Computed values

At the MVS level, the (110) VN surface [I4_1md, no. 109] (d_slab = 4.7 Å) shows a VBM depth below vacuum of 3.2 eV.
At the r²SCAN level, Sc4SnSe3 [Cmmm] shows a lattice parameter a of 7.931 angstrom, a unit-cell edge length b of 11.17 angstrom, a c of 3.919 angstrom, a mass per unit volume of 5.121 g/cc, a mean NN distance of 2.772 angstrom and an average distance from Se to its 6 nearest neighbors of 2.778 angstrom.
At the PBE0 level, a neutral I vacancy (site 1 of 2) in NbOBrI2 [C2] (30-atom cell) (remark: doubtful: differences from other cells or methods may come from unequal k-meshes, smearings or other settings) shows a largest single-site spin moment (m_max) of 0.246 μB.
At the r²SCAN level, Ir3CuAl4 [P4/mmm] shows a lattice parameter a of 2.970 angstrom, a c of 12.04 angstrom, a mass per unit volume of 11.69 g/cc, a mean NN distance of 2.579 angstrom and a shortest nearest-neighbor distance of 2.558 angstrom.
At the HSE level, Cu2C2N2TeS [Pm, no. 6] shows an electron effective mass of 0.50 m₀.
According to r2SCAN+rVV10, a neutral H interstitial in Ba2MnS3 [Pnma] (48-atom cell) (remark: not the ground state) has a net spin magnetisation per cell of 39 μB and a largest single-site spin moment (m_max) of 4.275 μB.
At the PET-OMat-S (machine-learned potential) level, Bi3AsSe2 [C2/c, no. 15] (remark: doubtful: it relaxed to a cell whose proportions differ from the given one's by over 8%) shows a formation energy per atom of -0.1 eV/atom.
At the LDA level, the (100) CaPdMnGe2 surface [I-4m2, no. 119] (d_slab = 8.3 Å) (remark: doubtful: it includes the strain energy of another functional's geometry) shows a surface energy per unit area of 1.4 J/m2.
At the r2SCAN+SOC level, the (110) surface of Nb4VIr5 [P4/mmm] (4.0 Å film) (remark: doubtful) shows an average DOS within approximately ±0.2 eV of the Fermi level of 1.110 states/eV per atom.
At the Stillinger-Weber (force field) level, Cd3Zn2SeS4 [Cm, no. 8] shows an average volume per atom of 23 Å³/atom.
At the r²SCAN level, the (100) Zn6S5Se surface [C2, no. 5] (d_slab = 5.7 Å) shows a surface energy per unit area of 0.6 J/m2.
At the GGA-PBEsol level, a slab model of the (010) surface of K2N2Cl (roughly 8 angstroms thick, using the ordered phase's crystallographic axes, outermost potassium atoms replaced by sodium) shows an E_vac − E_F of 2.0 eV.